DFT results

crystal, case, functional, remark, "In 1s binding energy shift without final-state effects, relative to the In average in the defect-free film [eV]", initial-state In 1s core-level shift (CLS) from the same atom's binding energy in the pristine structure [eV]
amorphous InZnO_x (In/Zn = 5/1), "In atom (bonded to 5 O; 3.80 Å from the defect) at interstitial H (charge -1; as H on metal; nearest metals In at 1.9 Å, In at 2.0 Å, In at 2.9 Å, Zn at 3.1 Å and Zn at 3.4 Å)", r²SCAN, "not checked against measurements; a learned potential made the glass; usually not the lowest form at this charge; without the cell's charged background, about 0.2 eV higher per unit of positive charge; with the core hole its sign may differ", 0.11, 0.11
amorphous In-Ga-Zn oxide (In:Ga:Zn = 10:1:1), "In atom (with a share of the trapped electrons; neighbours O at 2.11, 2.14, 2.26 and 2.27 Å; nearest metal In at 3.11 Å; 1.75 Å from the defect) at an O vacancy with one H 3.1 Å away (charge -1; as H on metal; the missing O was bonded to 4 In; the metals nearest to the vacant site are In at 1.7 Å, In at 1.9 Å, In at 2.2 Å, In at 3.1 Å and In at 3.7 Å)", r²SCAN, "not checked against measurements; a learned potential made the glass; it may ionize in a larger cell; metals trap two of the electrons, and in HSE06 such forms are almost never as stable as charge +1; without the cell's charged background, about 0.2 eV higher per unit of positive charge; with the core hole its sign may differ", 0.04, 0.22
amorphous InZnO_x (In/Zn = 1/1), "In atom (bonded to 6 O; to 5 O without the defect; 2.04 Å from the defect) at an O vacancy with one H 4.2 Å away (charge +1; as H on metal; the missing O was bonded to 3 In and 1 Zn; the metals nearest to the vacant site are In at 2.0 Å, In at 2.3 Å, In at 2.5 Å, Zn at 2.6 Å and Zn at 2.6 Å)", r²SCAN, "not checked against measurements; a learned potential made the glass; without the cell's charged background, about 0.2 eV higher per unit of positive charge; with the core hole its sign may differ", -0.24, -0.52
amorphous In-Ga-Zn oxide (In:Ga:Zn = 2:1:1), "In atom (bonded to 6 O; 2.52 Å from the defect) at interstitial H (charge +1; as a hydroxyl; nearest metals Zn at 2.5 Å, In at 2.5 Å, Ga at 2.7 Å, In at 2.7 Å and In at 2.9 Å)", r²SCAN, "not checked against measurements; a learned potential made the glass; includes a lasting rearrangement of the glass; without the cell's charged background, about 0.2 eV higher per unit of positive charge; with the core hole its sign may differ", -0.18, 0.07
amorphous InGaO_x (In/Ga = 1/2), "In atom (bonded to 4 O and 1 H; to 5 O without the defect; 1.96 Å from the defect) at an O vacancy holding one H (charge +1; as H on metal; the missing O was bonded to 1 In and 2 Ga; nearest metals Ga at 1.9 Å, In at 2.2 Å, Ga at 2.3 Å, Ga at 3.1 Å and Ga at 3.7 Å)", r²SCAN, "not checked against measurements; a learned potential made the glass; without the cell's charged background, about 0.2 eV higher per unit of positive charge; with the core hole its sign may differ", 0.84, 0.43
amorphous InGaO_x (In/Ga = 3/1), "In atom (bonded to 5 O; 3.60 Å from the defect) at an O vacancy with one H 2.3 Å away (charge -1; as H on metal; the missing O was bonded to 3 In; the metals nearest to the vacant site are In at 1.3 Å, In at 2.0 Å, In at 2.5 Å, In at 3.7 Å and In at 3.8 Å)", r²SCAN, "not checked against measurements; a learned potential made the glass; the structure isn't a minimum in HSE06; it may ionize in a larger cell; metals trap two of the electrons, and in HSE06 such forms are almost never as stable as charge +1; without the cell's charged background, about 0.2 eV higher per unit of positive charge; with the core hole its sign may differ", -0.36, -0.14
amorphous InGaZnO4 of low density (5.24 g/cm³), "In atom (bonded to 6 O; to 5 O without the defect; 3.41 Å from the defect) at an O vacancy with one H 2.6 Å away (charge -1; as H on metal; the missing O was bonded to 2 In and 2 Zn; the metals nearest to the vacant site are In at 1.6 Å, In at 2.0 Å, Zn at 2.2 Å, Zn at 2.3 Å and Ga at 3.4 Å)", r²SCAN, "not checked against measurements; a learned potential made the glass; metals trap two of the electrons, and in HSE06 such forms are almost never as stable as charge +1; without the cell's charged background, about 0.2 eV higher per unit of positive charge; with the core hole its sign may differ", -0.12, -0.01
a-In–Ga–Zn–O with cation ratio In:Ga:Zn = 2:3:1, "In atom (with a share of the trapped electrons; neighbours O at 2.17, 2.21, 2.22, 2.23 and 2.30 Å; nearest metal Ga at 2.84 Å; 1.88 Å from the defect) at an O vacancy (charge 0; the missing O was bonded to 1 In and 2 Ga; nearest metals Ga at 1.5 Å, In at 1.9 Å, Ga at 2.4 Å, Ga at 3.3 Å and Ga at 3.7 Å)", r²SCAN, not checked against measurements; a learned potential made the glass; with the core hole its sign may differ, -0.05, 0.47
amorphous InGaO_x (In/Ga = 1/1), "In atom (with a share of the trapped electrons; neighbours O at 2.21, 2.21, 2.24 and 2.50 Å; H at 2.03 Å; nearest metal Ga at 2.71 Å; 1.71 Å from the defect) at an O vacancy with one H 2.1 Å away (charge -1; as H on metal; the missing O was bonded to 1 In and 2 Ga; the metals nearest to the vacant site are Ga at 1.4 Å, In at 1.7 Å, Ga at 2.5 Å, Ga at 3.4 Å and Ga at 3.4 Å)", r²SCAN, "not checked against measurements; a learned potential made the glass; the structure isn't a minimum in HSE06; metals trap two of the electrons, and in HSE06 such forms are almost never as stable as charge +1; without the cell's charged background, about 0.2 eV higher per unit of positive charge; with the core hole its sign may differ", 0.24, 0.06
non-crystalline In2O3, "In atom (bonded to 5 O; 2.57 Å from the defect) at interstitial H (charge +1; as a hydroxyl; nearest metals In at 2.4 Å, In at 2.6 Å, In at 2.7 Å, In at 2.9 Å and In at 3.0 Å)", r²SCAN, "not checked against measurements; a learned potential made the glass; without the cell's charged background, about 0.2 eV higher per unit of positive charge; with the core hole its sign may differ", 0.40, 0.24
a-In–Ga–Zn–O with cation ratio In:Ga:Zn = 3:1:1, "In atom (bonded to 5 O; 2.93 Å from the defect) at an O vacancy (charge +2; the missing O was bonded to 3 In and 1 Zn; nearest metals In at 2.5 Å, In at 2.6 Å, Zn at 2.7 Å, In at 2.9 Å and In at 3.4 Å)", r²SCAN, "not checked against measurements; a learned potential made the glass; without the cell's charged background, about 0.2 eV higher per unit of positive charge; with the core hole its sign may differ", 0.33, 0.38
amorphous InGaO_x (In/Ga = 1/5), "In atom (with a share of the trapped electrons; neighbours O at 2.12, 2.17, 2.29 and 2.48 Å; nearest metal Ga at 2.58 Å; 2.09 Å from the defect) at an O vacancy holding one H (charge -1; as H on metal; the missing O was bonded to 1 In and 2 Ga; nearest metals Ga at 1.8 Å, In at 2.1 Å, Ga at 2.1 Å, Ga at 3.4 Å and Ga at 3.6 Å)", r²SCAN, "not checked against measurements; a learned potential made the glass; metals trap two of the electrons, and in HSE06 such forms are almost never as stable as charge +1; without the cell's charged background, about 0.2 eV higher per unit of positive charge; with the core hole its sign may differ", -0.37, -0.24
amorphous InGaO_x (In/Ga = 2/1), "In atom (bonded to 5 O; 3.76 Å from the defect) at interstitial H (charge -1; as H on metal; nearest metals In at 1.8 Å, Ga at 2.5 Å, Ga at 2.8 Å, Ga at 2.9 Å and Ga at 3.0 Å)", r²SCAN, "not checked against measurements; a learned potential made the glass; usually not the lowest form at this charge; includes a lasting rearrangement of the glass; without the cell's charged background, about 0.2 eV higher per unit of positive charge; with the core hole its sign may differ", -0.05, 0.33
amorphous InZnO_x (In/Zn = 1/3), "In atom (with a share of the trapped electrons; neighbours O at 2.13, 2.20, 2.22 and 2.29 Å; nearest metal In at 2.85 Å; 2.49 Å from the defect) at interstitial H (charge -1; as a hydroxyl; nearest metals Zn at 2.5 Å, In at 2.5 Å, Zn at 2.6 Å, In at 2.7 Å and Zn at 2.7 Å)", r²SCAN, "not checked against measurements; a learned potential made the glass; it may ionize in a larger cell; metals trap two of the electrons, and in HSE06 such forms are almost never as stable as charge +1; without the cell's charged background, about 0.2 eV higher per unit of positive charge; with the core hole its sign may differ", 0.23, 0.25
a-In–Ga–Zn–O with cation ratio In:Ga:Zn = 3:2:1, "In atom (bonded to 5 O; to 6 O without the defect; 2.74 Å from the defect) at an O vacancy (charge 0; the missing O was bonded to 2 In, 1 Ga and 1 Zn; nearest metals Zn at 1.5 Å, Ga at 1.7 Å, In at 2.2 Å, In at 2.7 Å and In at 3.2 Å)", r²SCAN, not checked against measurements; a learned potential made the glass; with the core hole its sign may differ, 0.32, 0.00
amorphous InZnO_x (In/Zn = 1/5), "In atom (bonded to 5 O; to 6 O without the defect; 2.67 Å from the defect) at an O vacancy (charge +2; the missing O was bonded to 2 In and 2 Zn; nearest metals Zn at 2.3 Å, Zn at 2.4 Å, In at 2.4 Å, In at 2.7 Å and Zn at 2.9 Å)", r²SCAN, "not checked against measurements; a learned potential made the glass; without the cell's charged background, about 0.2 eV higher per unit of positive charge; with the core hole its sign may differ", 0.49, 0.62